DFT results

Within r²SCAN+U, vanadium monoxide (space group Pmmn) is found to have a calculated Eg of 2.28 eV.